transition-state theory with Eckart tunneling on CCSD(T)//ωB97X-D3(BJ) predicts that W(OH)2Cl4 + H2O → W(OH)3Cl3 + HCl (gas-phase protonolysis) (remark: the same calculation in ωB97M-V missed its lab check on rates; its basis overbinds saddles with such heavy atoms, so the barrier is probably too low) has a log10 of the rate constant in cm³ molecule⁻¹ s⁻¹ (100 °C, high-pressure limit) of -23.4, a log10 of the rate constant in cm³ molecule⁻¹ s⁻¹ (200 °C, high-pressure limit) of -21.4, a log10 of the rate constant in cm³ molecule⁻¹ s⁻¹ (300 °C, high-pressure limit) of -20.0 and a log10 of the rate constant in cm³ molecule⁻¹ s⁻¹ (400 °C, high-pressure limit) of -19.1. CCSD(T)//ωB97X-D3(BJ) predicts that the electron-induced dipolar dissociation of gaseous WFCl5 into Cl⁻ and WFCl4⁺ (remark: not checked against measurements; some of this molecule's thresholds have a large triples correction) has a thermochemical threshold energy at 0 K of 7.31 eV. PBEsol on r2SCAN geometries predicts that Hf on Ta's site in amorphous Cu50Ta50 (mean over sites) (remark: not checked against measurements; a learned potential made the glass; only 1 site gave a value; sites were chosen for an easy hop of the host's atom) has a binding energy to a neighbouring Ta vacancy (positive if they attract) of 0.69 eV and a barrier to hop into a neighbouring Ta vacancy of 0.12 eV. r2SCAN ΔSCF on r2SCAN+rVV10 geometries gives a C atom (in C4H10Ga; bonded to 2 H, C and Ga; C-C 1.53 Å, C-Ga 1.99 Å) of the adsorbed product of the step O-H* + GaEt3 → O-GaEt2* + C2H6 on hydroxylated β-Ga2O3(010) (5.8 terminal OH/nm², 5.8 bridging OH/nm²) (adsorption density 0.73 nm⁻²) (remark: not checked against measurements; the product may have lower forms) a core-level C 1s binding-energy shift (relative to C bonded to 2 H, C and Ga in gaseous GaEt3) of -0.47 eV, an initial-state part of the C 1s shift (relative to C bonded to 2 H, C and Ga in gaseous GaEt3) of 0.46 eV and a final-state (screening) part of the C 1s shift (relative to C bonded to 2 H, C and Ga in gaseous GaEt3) of -0.93 eV. r2SCAN ΔSCF predicts that the Ca–vacancy complex (Ca_Al–V_N) in AlN (aluminum nitride) (charge +2, atom: N with 3 Al at 1.83 to 1.84 Å and 1 Ca at 2.21 Å, 2.2 Å from the defect) (remark: such values missed their lab check) has a core-level N 1s binding-energy shift (relative to the perfect crystal) of -0.22 eV, an initial-state part of the N 1s shift (relative to the perfect crystal) of -0.11 eV and a final-state (screening) part of the N 1s shift (relative to the perfect crystal) of -0.11 eV. r2SCAN molecular dynamics predicts that one impact of a neutral 50 eV Ar atom on amorphous Si3N4 bearing fluorine and NH in a rearranged geometry (incident at 55° from the normal, on a line that passes 0.90 Å from H 0.7 Å above the top and 0.89 Å from N at the top, slab at 0 K, depths below the host's highest atom, negative above it) (remark: one trajectory, not a mean; a learned potential made the glass) has a depth of the projectile (at 22.6 fs) of -0.08 Å, a depth of the projectile (at 28.7 fs) of 0.34 Å, a depth of the projectile (at 63.4 fs) of 0.88 Å, a depth of the projectile (at 100.7 fs) of -0.12 Å, a depth of the projectile (at 131.2 fs) of -1.18 Å and a depth of the projectile (at 173.2 fs) of -2.67 Å. HSE06 hybrid DFT predicts that substitutional Nb on the Ge site in α-GeSe has a distance from the Nb atom to its nearest neighbour, Se (charge +2) of 2.63 Å, a displacement of the Nb atom from the lattice site (charge +2) of 0.57 Å, a distance from the Nb atom to its nearest neighbour, Se (charge +1) of 2.62 Å, a displacement of the Nb atom from the lattice site (charge +1) of 0.57 Å, a distance from the Nb atom to its nearest neighbour, Se (charge 0) of 2.63 Å and a displacement of the Nb atom from the lattice site (charge 0) of 0.83 Å. rev-vdW-DF2 gives the band of the rock of CH3 bonded to C (mixed with the C-C stretch of CH3 bonded to C; the lower in wavenumber of 2 such; one mode per cell) at the reacting site after the step EtSH → SEt* + H* (EtSH dissociates at a bond to H) on clean W(110) surface (A_cell = 1.1 nm²) (remark: such values missed their lab check in r2SCAN+rVV10; the product may have lower forms) a harmonic wavenumber of 942 cm-1.